DFT results

Interstitial Zr (Zr_{i}) in Si-I (charge +2, spin 1, about C3v symmetry, nucleus: Si with 4 Si at 2.32 to 2.46 Å and 1 Zr at 2.57 Å, 2.57 Å from the atom with the most spin) was studied in PBEsol on HSE06 geometries (remark: the isotropic part lacks core polarization), where its isotropic hyperfine constant a(²⁹Si) equals 1.92 MHz and its A_dip(²⁹Si) (A∥ = A_iso + 2A_dip) equals 0.99 MHz.

Within r2SCAN-D4//ωB97X-D3(BJ), the gas-phase dissociation ZnMe(OCH2CF3) → ZnMe + OCH2CF3 (remark: not checked against measurements) is found to have a BDE at 0 K of 3.82 eV.

Within B3LYP-D4/C-PCM, the second intermediate in the aqueous cleavage of the Si-O bond of Si(OH)2F-OSi(OH)3 (a cluster model of SiO2) by acetic acid (3 further explicit waters, etchant at 1 mol/L, associative path; at this point: adduct) is found to have an internuclear distance of the scissile Si–O bond to the leaving group of 1.882 Å.

a pair of neutral Mg and Nb atoms in vacuum (lowest electronic state found, relative to the separate atoms) was studied in scalar-relativistic r2SCAN (remark: not checked against measurements), where its pair interaction energy at an interatomic distance of 1.1 Å equals 65.97 eV, its pair interaction energy at an interatomic distance of 1.2 Å equals 44.46 eV, its pair interaction energy at an interatomic distance of 1.3 Å equals 29.93 eV, its pair interaction energy at an interatomic distance of 1.4 Å equals 20.44 eV, its pair interaction energy at an interatomic distance of 1.5 Å equals 14.18 eV and its pair interaction energy at an interatomic distance of 1.6 Å equals 9.848 eV.

Within a collision-limit estimate on PBE0-D3(BJ), the gas-phase reaction WCl5(OH) → WCl5 + OH (remark: not checked against measurements; spin-orbit coupling is treated only roughly) is found to have an upper-bound log10 k(p→∞) at 200 °C, with k in s⁻¹ of -12.4, an upper-bound log10 k(p→∞) at 300 °C, with k in s⁻¹ of -7.2 and an upper-bound log10 k(p→∞) at 400 °C, with k in s⁻¹ of -3.6.

Within r2SCAN+rVV10, the reaction NH3(g) → NH2* + H* (dissociative adsorption; NH2 goes to the Ga atom and H to the N atom) at two top atoms that surface each other across a trough (bare Ga and bare N) on clean GaN(10-10) (1.32 nm² cell) is found to have a ZPE contribution to the surface reaction barrier E_a, referenced to the adsorbed reactant of -0.14 eV, a ZPE correction to the transition state energy, referenced to the separated reactants of -0.02 eV, a zero-point energy correction to the adsorption energy before reaction of 0.12 eV and a ZPE correction to the reaction energy, separated reactants → product of 0.06 eV.

Within r2SCAN meta-GGA, La-doped zinc-blende Al0.67Sc0.33N (12.5% of cations replaced) (stress-free, one quasi-random Al26Sc16La6N48 cell) (remark: not checked against measurements) is found to have a lattice parameter a of 4.679 Å.

Within ωB97M-V//ωB97X-D3(BJ), the gas-phase dissociation SeCl(NCO)⁻ → SeCl⁻ + NCO (remark: not checked against measurements) is found to have a 0 K dissociation energy of 2.33 eV.

Within HSE06-D3(BJ)//r2SCAN+rVV10, MoO2Cl2 adsorbed on a full inhibitor layer of 3-hexyne (bound by hexyne + H* → C6H11*; 2.7 per nm²), less one molecule per cell, on amorphous MoO3 with 4.1 OH per nm² (a model of molybdenum's native oxide) (1.46 nm² cell) (remark: not checked against measurements; one patch of a glass that a learned potential made) is found to have an energy change on adsorption of the intact molecule (negative if bound) of -0.78 eV.

A surface Ti atom (bonded to 5 N, and to Cl of the adsorbate; 0.1 Å below the adsorbate-free surface's top heavy atom; one of 4 alike) beside intact adsorbed HfCl4 on bare (100) face of TiN (coverage 0.86 per nm²) was studied in r2SCAN on r2SCAN+rVV10 geometries, where its initial-state Bader charge of Ti (no core hole) equals 1.80 e and its final-state Bader charge of Ti, including the core-hole charge equals 1.42 e.

Within r2SCAN meta-GGA, an O atom (bonded to 3 Ga; 3.74 Å from the defect) at interstitial H (charge -1; as a hydroxyl; nearest metals Ga at 2.6 Å, Ga at 2.6 Å, In at 2.8 Å, Ga at 3.1 Å and Ga at 3.1 Å) in a-In-Ga-O (cation ratio In:Ga = 1:5) (remark: not checked against measurements; a learned potential made the glass; metals trap two of the electrons, and in HSE06 such forms are almost never as stable as charge +1; without the cell's charged background, about 0.2 eV higher per unit of positive charge; with the core hole its sign may differ) is found to have an initial-state O 1s binding energy relative to the average for oxygen in the defect-free film of -0.15 eV and an initial-state oxygen 1s core-electron binding energy minus that of the same atom without the defect of 0.12 eV.

Within ωB97M-V/C-PCM//B3LYP-D4, the aqueous reaction HF + SiH3Cl → HCl + SiH3F (undissociated molecules at 1 mol/L in pure water, no explicit solvent) (remark: checked against only a few measurements) is found to have a G(products) − G(reactants) at 25 °C of -30.1 kJ mol⁻¹.

interstitial Cl in a non-crystalline In-Ga-Zn mixed oxide (In:Ga:Zn = 1:1:2 by moles of metal) (at a site where it rests at charge -1 as a chloride ion, with Cl bonded to Zn at 2.25 Å, Zn at 2.37 Å, Zn at 2.55 Å, Fermi level at the conduction band minimum, against ½Cl2) was studied in HISS (remark: a learned potential made the glass; not checked against measurements; one site in one model), where its ΔE_f (charge -1) equals -1.41 eV.

The reaction phenol → OPh* + H* (by O-H scission) on amorphous Al2O3 with 7.2 OH/nm² (1.11 nm² cell) was studied in r2SCAN+rVV10 (remark: this method missed its lab check on barriers; a lower path may exist; one patch of a glass that a learned potential made; the slab has a lower form), where its energy of the transition state with respect to the separated reactants equals -0.53 eV.

Within HSE06 hybrid DFT, a Si atom (bonded to 1 H at 1.47 Å, 2 O at 1.62 to 1.63 Å and 1 Si at 2.33 Å; 1.4 Å into the amorphous SiO2 from the interface) in a stack of SiO2 on Si0.75Ge0.25(110) pseudomorphic to Si (remark: one small model of the interface) is found to have a net charge on Si from ground-state IAO population analysis of 1.20 e.

Within scalar-relativistic r2SCAN, an isolated pair of neutral Be and Tc atoms (lowest electronic state found, classical scattering by the repulsive part of the potential, by centre-of-mass energy) (remark: not checked against measurements) is found to have a momentum-transfer cross section at 100 eV of 2.17 Å², a momentum-transfer cross section at 300 eV of 1.19 Å², a momentum-transfer cross section at 1000 eV of 0.533 Å² and a momentum-transfer cross section at 3000 eV of 0.220 Å².

Within r2SCAN with HSE06 band edges, interstitial O in wurtzite InN (space group P63mc) (remark: an unsure finite-size correction; a charge may not be stable; a lower state may be missing; this method missed its lab check) is found to have a trap level E_t − E_v (+2/+1) of 0.11 eV and a trap depth E_c − E_t (+2/+1) of 0.57 eV.

Within HSE06 hybrid DFT, substitutional Fe on the Al site (Fe_{Al}) in wurtzite AlN (space group P63mc, hexagonal) is found to have a nearest-neighbour Fe–N distance, charge state +1 of 1.88 Å, an off-centre displacement of the Fe atom at charge +1 of 0.02 Å, a nearest-neighbour Fe–N distance, charge state -1 of 2.02 Å and an off-centre displacement of the Fe atom at charge -1 of 0.01 Å.

Within ωB97X-D3(BJ), the reactant complex of the gas-phase oxidative addition Rh(C2H4)Cp + CH4 → RhH(C2H4)(CH3)Cp (singlet) is found to have a C-H internuclear distance for the bond broken in going from reactants to products of 1.13 Å, a Mayer bond index of the C-H bond that the reaction cleaves of 0.85, a distance between the Rh and C atoms that become bonded in the reaction of 2.53 Å, a Rh-C Mayer bond order (bond formed by the reaction) of 0.21, a distance between the Rh and H atoms that become bonded in the reaction of 1.90 Å and a Rh-H Mayer bond order (bond formed by the reaction) of 0.16.

Within TASK, fluorite-type PtIn2 (remark: not checked against measurements) is found to have an A_FS (sum of spin-up and spin-down) of 32.0 Å⁻², a mean Fermi velocity v_F of 13.2 ×10⁵ m/s and a DOS at E_F of 0.342 states/(eV atom).

Within HSE06 hybrid DFT, interstitial P in ScAl7N8 (space group Cm) (an ordered alloy) (remark: this charge state isn't settled) is found to have a nearest-neighbour P–N distance, charge state +3 of 1.67 Å, a nearest-neighbour P–N distance, charge state 0 of 1.65 Å and a nearest-neighbour P–N distance, charge state -1 of 1.66 Å.

Within harmonic transition-state theory on r2SCAN+rVV10//rev-vdW-DF2, the elementary step RuO(OH)* + H* → RuO* + H2O* on Ru(10-15) (remark: the same calculation in rev-vdW-DF2 missed its lab check on barriers) is found to have a log10 of the forward rate coefficient in s⁻¹ per surface site at 200 °C, for unit coverages of the reactants of -3.5, a log10 of the forward rate coefficient in s⁻¹ per surface site at 300 °C, for unit coverages of the reactants of -0.5, a log10 of the forward rate coefficient in s⁻¹ per surface site at 400 °C, for unit coverages of the reactants of 1.6 and a log10 of the reverse rate constant in s⁻¹ at 300 °C, per site at unit coverages of 3.2.

self-trapped holes (a peroxide at charge +2) in amorphous In-Zn oxide (In:Zn = 1:1) (on atoms within a few Å of an O site at the top of the valence band, originally bonded to Zn at 1.97 Å, Zn at 2.05 Å, In at 2.15 Å, In at 2.19 Å, Fermi level at the conduction band minimum, against the perfect film) was studied in HISS (remark: a learned potential made the glass; not checked against measurements, and a related check on crystals missed; a single hole may be bound too weakly; one site in one model; includes a lasting rearrangement of the glass; a lower form of another sort isn't counted), where its ΔE_f (charge +1) equals 2.05 eV.

Within r2SCAN+rVV10, the reaction Si-Si + HF → Si-F + H-Si of one molecule with one Si-Si bond in hydrogenated amorphous Si network (H12Si108) in which 10% of the atoms are H (at one 2.49 Å bond picked for a low transition state, with the attacked Si bonded to 4 Si, and the leaving Si to 4 Si at angles of 82°, 111° and 132° to the bond) (remark: this method missed its lab check on reaction energies; a learned potential made the glass; some cells of the glass have a lower form) is found to have an energy change on reaction, starting from the free gas and the gas-free glass (negative when favoured) of -1.66 eV.

Within transition-state theory on HSE06-D3(BJ)//r2SCAN+rVV10, the reaction [C5H9O2]* + Hf(NMe2)4 → NMe2* + [C5H9O2]Hf(NMe2)3 (Hf(NMe2)4 = tetrakis(dimethylamido)hafnium) at a full inhibitor layer of pivalic acid (bound by tBuCOOH + NH2* → C5H9O2* + NH3; 3.4 per nm²) on amorphous Si3N4 with 4.3 NH2 and 4.3 NH per nm² (1.16 nm² cell, gas at 10 Pa) (remark: not checked against measurements; from a constrained structure, not a true saddle; its edge-sharing tetrahedra may be unusually reactive; one patch of a glass that a learned potential made; other bonds change too; the final products' energy is unknown; the slab has a lower form; with estimated vibrations) is found to have a base-10 logarithm of the per-site net rate in s⁻¹ at 150 °C, assuming no competing reactions of -74.1, a base-10 logarithm of the per-site net rate in s⁻¹ at 250 °C, assuming no competing reactions of -61.2 and a base-10 logarithm of the per-site net rate in s⁻¹ at 350 °C, assuming no competing reactions of -52.4.

Within HSE06 hybrid DFT, a vacancy of Se beside a vacancy of Se in the same plane in free-standing monolayer 1T-PtSe2 (remark: such values missed their lab check) is found to have a trap level E_t − E_v (+1/0) of 0.51 eV, a trap depth E_c − E_t (+1/0) of 1.47 eV, a vacuum-aligned ε(+1/0) of -5.63 eV, a trap level E_t − E_v (0/−1) of 1.47 eV, a trap depth E_c − E_t (0/−1) of 0.50 eV and a vacuum-aligned ε(0/-1) of -4.66 eV.

Within r2SCAN+rVV10, one Pt atom on free-standing monolayer 1T-TiS2 with one S vacancy in the upper face (where it lands from below) (remark: this method missed its lab check) is found to have a z − z_mid, with z_mid the mid-plane of the sheet of -1.39 Å.

Within ωB97M-V with measured sublimation enthalpies and rev-vdW-DF2's formation energy of the solid, the reaction WCl5(g) + 13/2 SiHCl3(g) → WSi2(s) + 9/2 SiCl4(g) + 13/2 HCl(g) (remark: this method missed its lab check) is found to have a reaction enthalpy ΔH at T = 298 K of -0.09 eV.

Within ωB97M-V//ωB97X-D3(BJ), the gas-phase dissociation Ta(NtBu)F⁺ → Ta(NtBu) + F⁺ (remark: not checked against measurements) is found to have a 0 K dissociation energy of 16.38 eV.

Within r2SCAN+rVV10//rev-vdW-DF2, CCHO(ads) → CCO(ads) + H(ads) on the Ir(211) surface (remark: the same calculation in rev-vdW-DF2 missed its lab check) is found to have a forward activation barrier from the adsorbed reactant of 0.78 eV.

A surface Y atom (bonded to 5 O, and to Cl of the adsorbate; 0.8 Å below the adsorbate-free surface's top heavy atom; one of 3 alike) beside reacted MoO2Cl2 (split into ClMoO2 (on O and Y) and Cl (on Y)) on bixbyite Y2O3 exposing an adsorbate-free (111) plane (coverage 0.52 per nm²) was studied in r2SCAN ΔSCF on r2SCAN+rVV10 geometries (remark: its lab check passed, but had no case like this; other products may be lower; less sure for a transition metal in a compound), where its ΔE_B(Y 3d5/2) relative to the substrate line equals 0.15 eV, its initial-state component of the Y 3d5/2 binding energy shift with respect to the substrate line equals 0.08 eV and its final-state contribution to the Y 3d5/2 core-level shift relative to the substrate peak equals 0.07 eV.

Within ωB97X-D3(BJ), the saddle point for the gas-phase AlH(CH3)2 + SiHCl3 → Al(SiCl3)(CH3)2 + H2 silylation reaction (singlet path) is found to have a d(Al–H) of the breaking bond of 1.71 Å, a MBO(Al–H) for the breaking bond of 0.54, a d(H–Si) of the breaking bond of 1.83 Å, a MBO(H–Si) for the breaking bond of 0.35, an interatomic distance R(Al-Si) of the incipient bond of 2.64 Å and a Mayer's bond order for the nascent aluminum-silicon bond of 0.42.